Task: estimate the BEEF-vdW result for a (100) film of CdCoOS (about 11 Å thick (on the ordered crystal's own axes), with Ca for the outermost Cd) (remark: doubtful: the cells may differ in a second way, such as a distortion that only some of them made, so their differences needn't come from the stated change).
Answer: density of states within about 0.2 eV of the Fermi energy 0.322 states/eV per atom, DOS spin polarization near E$_F$ -91.32 % and largest on-site spin moment 2.289 Bohr magnetons

Q: What does mBEEF give for substitutional Se on the O site ($\mathrm{Se_{O}}$) (site 3 of 3) in WPO$_5$ (space group C2/c) (1 in 20) (remark: doubtful: it includes the strain energy of another functional's geometry)?
A: The substitution energy E$_{sub}$ is 4.30 eV.

Q: What does DFT-r2SCAN give for a (11$\bar{2}$0) slab of Co-Ni-Cu compound Co$_2$NiCu (space group P3m1) (7.4 Å film)?
A: The workfunction is 4.38 eV.

Task: estimate the PET-OMat-S (machine-learned potential) result for VW2Fe4Ga (space group Pmmm).
Answer: average volume per atom 12.8 Å3/atom

Task: estimate the BEEF-vdW result for the Zr-Nb-Ir compound ZrNbIr$_{10}$ (space group C2/m).
Answer: enthalpy of formation -0.41 eV atom⁻¹

Q: What does DFT-r2SCAN give for a (11$\bar{2}$0) slab of chromium molybdenum vanadium nitride Cr$_2$MoVN$_4$ (space group P$\bar{6}$m2) (6.9 Å film) (remark: doubtful)?
A: The density of states within about 0.2 eV of the Fermi energy is 0.375 states/eV per atom and the DOS spin polarization near E$_F$ is 62.21 %.

Q: What does HISS give for the Mg-Pt compound MgPt$_3$ (space group Cmmm)?
A: The compression modulus is 212 GPa.

Q: What does r2SCAN+SOC give for substitutional Si on the Ga site ($\mathrm{Si_{Ga}}$) (7-fold site) in barium gallium oxide Ba$_4$Ga$_2$O (space group P2$_1$/m) (1 in 8) (remark: doubtful: it includes the strain energy of another functional's geometry)?
A: The substitution energy E$_{sub}$ is -0.01 eV.

Task: estimate the DFT-HSE06 result for a neutral vacant Ni site ($\mathrm{Va_{Ni}}$) (next to 1 Pt and 7 Si) in platinum nickel silicide PtNi$_3$Si$_5$ (space group P3m1) (36-atom cell).
Answer: density of states within about 0.4 eV of the Fermi energy 0.250 states/eV per atom

Task: estimate the r2SCAN+D3(BJ) result for substitutional Br on the S site ($\mathrm{Br_{S}}$) in TaSnS$_2$Se$_2$ (space group P$\bar{3}$m1) (1 in 8).
Answer: substitution energy E$_{sub}$ 0.46 eV

Task: estimate the rVV10 result for As substituting for Se (site 9 of 9) in Ta4MoSSe9 (space group Cm) (1 in 27).
Answer: density of states within about 0.4 eV of the Fermi energy 0.651 states/eV per atom

Task: estimate the DFT-PBEsol result for a (001) slab of zirconium germanide ZrGe$_3$ (space group Cmcm) (11.5 Å film).
Answer: workfunction 4.37 eV

Task: estimate the MACE-MPA-0 (machine-learned potential) result for Co6Al5Ga3 (space group Pm).
Answer: alloy formation enthalpy from the R$\bar{3}$m parent compounds Co$_3$Ga$_4$ and Co$_3$Al$_4$ -5.289 meV per atom

Q: What does PBEsol+SOC give for a neutral Te self-interstitial ($\mathrm{Te_{i}}$) in BaFeTeO$_6$ (space group P312) (27-atom cell) (remark: doubtful: the moment doesn't fit the electron count, so bands are partly filled on this k-mesh)?
A: The cell spin magnetic moment is 11.87 Bohr magnetons, the largest on-site spin moment is 3.427 Bohr magnetons and the maximum absolute m$_{orb}$ over all atomic sites is 0.074 Bohr magnetons.

Q: What does DFT-PBEsol give for a (11$\bar{2}$0) slab of zirconium titanium nitride Zr$_2$TiN (space group P6$_3$/mmc) (6.3 Å film)?
A: The surface energy per unit area is 2.09 J/m^2.

Q: What does r2SCAN+D3(BJ) give for Sb substituting for Te (next to 3 Al) in Ga3AlTeSe3 (space group P3m1) (1 in 6)?
A: The a-axis length is 3.819 angstrom, the c is 32.88 angstrom, the ⟨d⟩ from the doped site to its 3 NNs is 2.640 angstrom and the lattice volume change on a per-atom basis is -0.545 %.

Q: What does DFT-HSE06 give for a (110) slab of Sr-Pd-Ag compound Sr$_2$PdAg (space group Fm$\bar{3}$m) (10.6 Å film)?
A: The theoretical VBM–CBM gap is 0.00 eV.

Q: What does WC give for substitutional Na on the Ca site ($\mathrm{Na_{Ca}}$) in calcium magnesium oxide CaMg$_3$O$_4$ (space group Cmmm) (1 in 6)?
A: The theoretical widest band gap in the vicinity of the Fermi level is 4.149 eV and the theoretical E$_{gap}$ (HOMO-LUMO) is 0.000 eV.

Task: estimate the DFT-HSE06 result for a neutral Al vacancy (next to 8 Co) in Co2PtNi2Al5 (space group P4mm) (40-atom cell, from the pure elements) (remark: doubtful: it includes the strain energy of another functional's geometry).
Answer: E$_{form}$ 3.31 eV

Task: estimate the DFT-PBEsol result for LiPtSn (space group F-43m).
Answer: compression modulus 89 GPa

Q: What does DFT-r2SCAN give for a (10$\bar{1}$0) slab of delafossite YCuO$_2$ (space group R$\bar{3}$m) (5.1 Å film)?
A: The theoretical VBM–CBM gap is 0.00 eV.
In experiments on bulk YCuO2 (phase not stated), the optical gap is 3.5 eV.

Task: estimate the BEEF-vdW result for a neutral O interstitial ($\mathrm{O_{i}}$) in calcium manganese tin selenide Ca$_2$MnSnSe$_4$ (space group P2/m) (32-atom cell, from the pure elements) (remark: doubtful: it includes the strain energy of another functional's geometry).
Answer: E$_{form}$ -0.83 eV

Q: What does LDA+SOC give for a (100) slab of Np-Ni-In compound Np$_2$Ni$_2$In (space group P4/mbm) (3.5 Å film) (remark: not the ground state)?
A: The workfunction is 3.18 eV.

Q: What does DFT-r2SCAN give for substitutional Ga on the Ge site ($\mathrm{Ga_{Ge}}$) in spinel GeCu$_2$O$_4$ (1 in 4)?
A: The substitution energy E$_{sub}$ is 0.61 eV.

Task: estimate the DFT (LDA) result for ordered InP$_{0.5}$As$_{0.5}$ (space group Cm).
Answer: theoretical E$_{gap}$ (HOMO-LUMO) 0.031 eV

Task: estimate the PET-OMAD-S (machine-learned potential) result for Mg2CdZn2Te5 (space group I-4m2) (remark: without LO-TO splitting).
Answer: highest-frequency Γ mode without LO–TO splitting 289 cm-1

Task: estimate the SevenNet-l3i5 (machine-learned potential) result for the sodium lithium cobalt hydride Na$_2$LiCoH$_6$ (space group Fm$\bar{3}$m).
Answer: enthalpy of formation -0.23 eV atom⁻¹

Task: estimate the DFT-PBEsol result for a neutral vacant Ta site ($\mathrm{Va_{Ta}}$) (next to 2 Au and 12 Ta) in Ta-Au compound Ta$_3$Au$_2$ (space group I4/mmm) (25-atom cell).
Answer: density of states within about 0.4 eV of the Fermi energy 0.614 states/eV per atom

Task: estimate the DFT-HSE06 result for La2Ag3CuSn4 (space group P-4m2).
Answer: density of states within about 0.4 eV of the Fermi energy 0.306 states/eV per atom

Task: estimate the DFT-HSE06 result for a (110) film of titanium cobalt silicide TiCo$_2$Si (about 8 Å thick, with Rh for the outermost Co) (remark: doubtful).
Answer: total magnetic moment per atom 0.33 μB/atom

Q: What does HSE12 give for substitutional Os on the Fe site ($\mathrm{Os_{Fe}}$) in chromium iron aluminum carbide CrFe$_2$AlC (space group P4/mmm) (1 in 12)?
A: The density of states within about 0.4 eV of the Fermi energy is 0.214 states/eV per atom, the DOS spin polarization near E$_F$ is -15.54 %, the cell spin magnetic moment is 41.83 Bohr magnetons and the largest on-site spin moment is 2.877 Bohr magnetons.

Task: estimate the GFN1-xTB (tight binding) result for the copper silver zinc bromide CuAgZnBr$_4$ (space group P222) (remark: doubtful: it relaxed to a cell whose proportions differ from the given one's by over 8%).
Answer: electron effective mass 0.63 m_0